Computed values

[transition-state theory on ωB97M-V//r2SCAN+rVV10] amorphous SiO2 with 4.1 OH/nm², reaction O-H* + HfCp(NMe2)3 → O-Hf(C5H5)(NMe2)2* + HNMe2 (HfCp(NMe2)3 = (cyclopentadienyl)tris(dimethylamido)hafnium) at a full inhibitor layer of (dimethylamino)trimethylsilane (bound by SiMe3(NMe2) + H* → SiC3H9* + C2H7N; 2.8 per nm²), A = 1.45 nm², P = 10 Pa (remark: not checked against measurements; from a constrained structure, not a true saddle; one patch of a glass that a learned potential made; the slab has a lower form; with estimated vibrations): Arrhenius activation energy of the reaction from the adsorbed state at 250 °C = 1.96 eV, log10(k/s⁻¹) from the adsorbed state at 250 °C = -8.7, log10 of the probability of reaction per gas-surface collision at 250 °C = -21.5
[r²SCAN] amorphous InGaZnO4 of low density (5.24 g/cm³), Ga atom (bonded to 4 O; 3.26 Å from the defect) at interstitial H (charge -1; as a hydroxyl; nearest metals Ga at 2.6 Å, In at 2.7 Å, In at 2.7 Å, In at 2.9 Å and Zn at 3.0 Å) (remark: not checked against measurements; a learned potential made the glass; metals trap two of the electrons, and in HSE06 such forms are almost never as stable as charge +1; includes a lasting rearrangement of the glass; without the cell's charged background, about 0.2 eV higher per unit of positive charge; with the core hole its sign may differ): Ga 1s XPS binding energy shift (initial-state approximation) referenced to the mean of all Ga sites in the defect-free film = 0.07 eV, Ga 1s BE shift (initial state only, same atom, defective minus pristine) = 0.01 eV
[r2SCAN+rVV10] vacuum-separated HfO2 (-111) slab containing 5 cation layers and constructed from the monoclinic structure (space group P21/c), 1 × (O → 2 F) per face per cell, cell area 44 Å² (remark: not checked against measurements): E_surf (mean of both faces, relative to the crystal and free HF and H2O at 0 K) = 0.5 J m-2, formation energy relative to bulk monoclinic P21/c and gas-phase HF and H2O at 0 K = 148.2 meV per cation, oxygen-to-fluorine substitution energy of the bare film per O replaced by 2 F (reactant HF, byproduct H2O, negative if favorable) = -2.609 eV, size of the vacuum-level shift from one face to the other = 0.00 eV, ionisation potential shift relative to the clean slab (measured from the bulk valence band maximum, averaged over the two faces) = 0.12 eV
[HSE06 ΔSCF on r2SCAN+rVV10 geometries] OH/H-terminated Si(100)-(2×1) (one of each per dimer, all OH on the same side of the dimer row), C atom (in C7H6O; bonded to H and 2 C; one of 5 alike) of reacted benzaldehyde (inserted into a surface Si-Si bond), adsorbed at a surface density of 0.85 × 10¹⁴ per cm² (remark: not checked against measurements; other products may be lower): core-level C 1s binding-energy shift (relative to C bonded to H and 2 C in gaseous benzaldehyde, 1.38 and 1.39 Å from its heavy neighbours) = -1.71 eV